Calculated properties

DFT (r2SCAN) predicts that Zr₃NiRhAuZn₃ (P6̄) has an average Bader charge of Zr of 1.60 e, an average Bader charge of Ni of -1.30 e, an average Bader charge of Rh of -1.69 e, an average Bader charge of Au of -1.28 e and an average Bader charge of Zn of -0.17 e. DFT (r2SCAN) predicts that Ca₂Pd₄Al₃ (Cmce) has an average Bader charge of Ca of 1.38 e, an average Bader charge of Pd of -1.76 e and an average Bader charge of Al of 1.42 e.